GGA-PBEsol predicts that orthorhombic Se1 Te2 Zn3 [C222, No. 21] (+0.75% biaxial strain in the (001) plane) has an energy relative to the unstrained structure of 0.545 meV/atom and a mean in-plane stress σ∥ (positive = tensile) of 0.687 GPa.